DFT results

With MACE-MPA-0 (machine-learned potential), we obtain for an In dopant on an Al site in L12 uranium trialuminide (1 in 24) (remark: not the ground state) a substitution energy E_sub of 0.52 eV.

Calculations on a N dopant on an O site (site 1 of 3) in AlHfNbO6 in P42nm (8.33% N) with M06-SX yield a calculated widest band gap in the vicinity of the Fermi level of 3.102 eV, a calculated energy gap between occupied and unoccupied states of 3.102 eV, a total magnetic moment per cell of 1 μ_B and a largest single-site spin moment (m_max) of 0.593 μ_B.

With HSE06, we obtain for neutral interstitial H in WPt2Ni2 in C2/m (30-atom cell, from the pure elements) (remark: doubtful: it includes the strain energy of another functional's geometry) a formation energy of 0.05 eV.

With r2SCAN, we obtain for the neutral W vacancy in WZn6 in Fm-3m (28-atom cell, Zn-rich) a formation energy of 2.49 eV.